{"formula": "(001) orthorhombic calcium zirconate surface", "xc": "r2SCAN+rVV10", "ionization energy [eV]": 6.2}
{"formula": "Sc8As4Se3", "sg": "C2/m, #12", "xc": "r2SCAN+rVV10", "net spin moment [μB/atom]": 0.0}
{"formula": "(111) TiZnGa2 surface", "sg": "P4/mmm, #123", "xc": "r²SCAN", "r²SCAN ΔE_ads(H) [eV]": -0.42, "r²SCAN ΔE_ads(S) [eV]": -2.00, "difference in adsorption energies (H minus S) at the r²SCAN level [eV]": 1.58}
{"formula": "FeNi", "sg": "Fd-3m", "xc": "r²SCAN", "E_f [eV/atom]": 0.0}